Q: What does LAK on r2SCAN geometries give for an In atom (bonded to 6 O at 2.14 to 2.32 Å) in reduced-density amorphous InGaZnO<sub>4</sub> (ρ = 5.53 g cm⁻³) (defect-free, melt-quenched sample 7) (remark: such values missed their lab check, which had only other elements; a learned potential made the glass; the sign means little, as η is near 1)?
A: The quadrupole coupling C_Q of ¹¹⁵In is 147 MHz.